Computed values

compound	space group	case	functional	remark	result	experiment
In3AlGa2P3As3	P31m	-0.5% biaxial strain in the (0001) plane	PBE	-	V/N 24.8 A^3/atom	-
K8Te3Se	Pm-3m	-	PBE	-	volumetric mass density 2.405 g/cc; nearest-neighbor distance averaged over all atoms 3.461 angstrom; lattice parameter along the a axis 8.117 angstrom; average distance from the Te site to its 8 nearest neighbors 3.542 angstrom	-
Zn2STe	R3m	-	Stillinger-Weber (force field)	-	V/N 24.3 A^3/atom	-
Hf3VCN3	Amm2	magnetic ordering: ferromagnetic	PBE	-	net spin moment 0.12 Bohr magnetons per atom	-
cadmium zinc selenide Cd3Zn2Se5	R3m	(11-20) in-plane biaxial strain of +1%	Stillinger-Weber (force field)	-	energy relative to the unstrained structure 1.701 meV per atom; avg. in-plane stress (+ = tension) 1.073 GPa	-
yttrium indium aluminum nitride Y2In2AlN5	R-3m	(0001) in-plane biaxial strain of +2%	PBEsol	-	conduction-band effective mass 0.17 m₀	-
cesium potassium magnesium telluride CsKMgTe2	P-4m2	-	PBE0@PBE	-	calculated bandgap 2.80 eV	-
K6Si2O7	P2_1/c	uniaxial strain ε = +1.6% along [010]	r2SCAN	-	lattice parameter along the a axis 6.409 angstrom; unit-cell edge length b 9.012 angstrom; unit cell dimension c 10.80 angstrom; volumetric mass density 2.619 g/cc; nearest-neighbor distance averaged over all atoms 2.059 angstrom; shortest Si nearest-neighbour distance 1.625 angstrom	-
PtPdTe2S2	Pm	-	r2SCAN+rVV10	doubtful: it includes the strain energy of another functional's geometry	ΔHf -0.38 eV atom⁻¹	-
GaAlNAs	R3m	-	rSCAN	-	average DOS within approximately ±0.2 eV of the Fermi level 0.297 states/eV per atom	-
sodium bismuth titanium oxide NaBiTi2O6	R3	uniaxial strain ε = +0.8% along [0001]	PBEsol	-	static dielectric constant κ 71.3	unstrained Bi0.5Na0.5TiO3 (alloy, rhombohedral perovskite, R3c): static permittivity 525 (ceramic, at 1 MHz)
Pd-Ni-Sn compound PdNiSn2	Pmc2_1	-	LDA	doubtful: it includes the strain energy of another functional's geometry	ΔHf -0.39 eV atom⁻¹	-